Computed values

akimotoite (magnesium metasilicate) (#148), +4.5% uniaxial strain along [0001] by PET-OMAD-S (machine-learned potential) → mean lattice thermal conductivity at 300 K 15.72 W/(m K), lattice thermal conductivity across the c axis at 300 K 18.09 W/(m K), lattice thermal conductivity along the c axis at 300 K 10.98 W/(m K), mean lattice thermal conductivity at 300 K with a single isotope of each element 15.94 W/(m K) [expt.: unstrained MgSiO3 (enstatite, Pbca): thermal conductivity = 4.5 W/(m K) (298 K, average of literature measurements, mostly 20-35 C), thermal conductivity = 4.34 W/(m K) (293 K)]
cobalt monoboride (#62), -1.6% biaxial strain in the (001) plane by r²SCAN → longest distance from B to its first shell of neighbours 2.111 Å, strain normal to the (001) plane 1.384 %
Au1 Ir2 La2 (#71) by r²SCAN → density of states within about 0.2 eV of the Fermi level 0.666 states/eV per atom, Drude plasma energy (mean over directions) 3.756 eV, resistivity times mean free path, ρλ (mean over directions) 17.40 10⁻¹⁶ Ω m²
C2 Si1 Ti1 (#115), -0.5% uniaxial strain along [110] by HSEsol → calculated band gap 1.5 eV
Ca1 H6 Lu1 Na1 (#174), at 10 GPa by mBEEF → volume 10 Å³ per atom
VTa (Cmmm) by PET-OMAD-S (machine-learned potential) → volume 15 Å³ per atom
CdZnSeTe (Pmm2) by GGA-PBEsol → volume 28 Å³ per atom
InSbO2 (P63/mmc) by SCAN → formation energy -1.4 eV per atom